At the r²SCAN+rVV10 level, the reaction O-H* + Ru(C6H6)(chd) → O-Ru(chd)(C6H6·H)* (Ru(C6H6)(chd) = (benzene)(1,3-cyclohexadiene)ruthenium) on amorphous SiO2 with 4.1 OH per nm² (1.45 nm² cell) (remark: one patch of a glass that a learned potential made; the slab has a lower form) shows a QTAIM charge of the reacting O atom at the transition state of -1.46 e, a QTAIM charge of the reacting H atom at the transition state of 0.44 e, a QTAIM charge of the reacting Ru atom at the transition state of 0.74 e and a QTAIM charge of the reacting C atom at the transition state of -0.15 e.

According to r²SCAN+rVV10, the reaction [C11H19O2]* + HfCl4 → Cl* + [C11H19O2]HfCl3* at a full inhibitor layer of 2,2,6,6-tetramethyl-3,5-heptanedione (enol) (bound by Hthd + OH* → C11H19O2* + H2O; 1.7 per nm²) on non-crystalline HfO2 with 6.7 surface OH groups per square nanometer (1.19 nm² supercell) (remark: an unconfirmed saddle; one patch of a glass that a learned potential made) has a QTAIM charge of the reacting O atom at the transition state of -1.30 e and a QTAIM charge of the reacting Cl atom at the transition state of -0.67 e.

According to r²SCAN+rVV10, the reaction O-H* + Mo(NtBu)2(NMe2)2 → O-Mo(NtBu)2(NMe2)* + HNMe2 (Mo(NtBu)2(NMe2)2 = bis(tert-butylimido)bis(dimethylamido)molybdenum) at a full inhibitor layer of ethanol (bound by EtOH + OH* → C2H5O* + H2O; 5.4 per nm²) on amorphous Al2O3 with 7.2 OH per nm² (1.11 nm² cell) (remark: a surface atom is drawn up, over an unknown barrier; an unconfirmed saddle; one patch of a glass that a learned potential made; the slab has a lower form) has a QTAIM charge of the reacting O atom at the transition state of -1.50 e, a QTAIM charge of the reacting H atom at the transition state of 0.58 e, a QTAIM charge of the reacting Mo atom at the transition state of 2.29 e and a QTAIM charge of the reacting N atom at the transition state of -1.20 e.